First-principles data

When PbGe4Si3 (I-42m) is calculated with HSE06, the calculated minimum direct band gap is 1.01 eV.